DFT results

| Compound | Space group | System | Theory | Remark | Result |
|---|---|---|---|---|---|
| Ba3O5V | I4/mcm, no. 140 | - | r²SCAN+U | - | enthalpy of formation -2.94 eV atom⁻¹ |
| CuTi2 | I4/mmm, no. 139 | (001)-oriented surface | r²SCAN | - | surface energy per unit area 1.93 J/m2 |
| SiY2 | Cmcm, no. 63 | - | GGA-PBEsol | - | ρ 4.58 g/cm³; density of states at the Fermi level 0.51 per eV per atom |
| Sc3InS6 | C2/c | - | r²SCAN | - | enthalpy of formation -1.81 eV atom⁻¹ |
| Sr2ZnP2 | Cmc21 | - | r²SCAN+rVV10 | - | ρ 4.02 g/cm³; E_hull (compound itself excluded from the hull) -51 meV atom⁻¹; cohesive energy per atom 3.65 eV atom⁻¹ |
| Nb36O96PbSr5 | Pm, no. 6 | - | r²SCAN | - | ρ 5.09 g/cm³; E_hull (compound itself excluded from the hull) 10 meV atom⁻¹; cohesive energy per atom 6.68 eV atom⁻¹ |
| PtTiZn2 | Fm-3m, no. 225 | (211)-oriented surface | r²SCAN | - | surface energy per unit area 1.45 J/m2 |
| Mo3N2 | R-3m, no. 166 | - | r²SCAN | - | ρ 9.36 g/cm³; E_hull (compound itself excluded from the hull) 13 meV atom⁻¹; cohesive energy per atom 5.71 eV atom⁻¹; density of states at the Fermi level 0.51 per eV per atom |
| TmZn2 | Imma, no. 74 | - | r²SCAN | - | bulk modulus K 79 GPa |
| ilmenite-type O3TiZn | - | - | G0W0 from r²SCAN | - | calculated difference between the direct and fundamental G0W0 band gaps without excitonic effects 0.02 eV |
| Sm3AuO6 | P-1 | neutral O vacancy | r²SCANh | 4f moments left out | net moment change per monovacancy (ΔM_vac) 0.00 μ_B |
| AlGa2Mg | Pnma, no. 62 | - | r²SCAN+rVV10 | - | volume per atom 17.9 Å³/atom |
| LiVP4O12·6H2O | P-1, no. 2 | - | r²SCAN+rVV10 | - | volume per atom 10.4 Å³/atom |
| Ga2La5Sb2 | Cmce, no. 64 | - | r²SCAN | - | largest atom-resolved magnetic moment 0.17 μ_B; volume magnetization μ0M 0.04 T; modulus of the electron spin polarization P(EF) 67 % |
| Mg2Al2Se5 | P-3m1 | - | HSE | - | calculated energy gap 2.14 eV |
| DyMn2Si2 | I4/mmm | (001) surface | RPBE | - | adsorption energy of atomic nitrogen at the GGA-RPBE level -1.11 eV |